non-crystalline InGaZnO₄, H atom (neighbours In at 1.89 Å (which has 4 O), In at 1.98 Å (5 O); nearest O at 2.65 and 2.82 Å) at an O vacancy holding two H (charge 0; as two H on metals; the missing O was bonded to 2 In and 1 Zn; nearest metals In at 2.0 Å, In at 2.4 Å, Zn at 3.2 Å, Ga at 3.3 Å and Ga at 3.6 Å) / HSE06 on r²SCAN geometries (remark: such values missed their lab check, which had only other elements; a learned potential made the glass) / ²H NMR quadrupolar coupling parameter C_Q: 0.036 MHz / asymmetry ηQ of the quadrupole coupling tensor: 0.76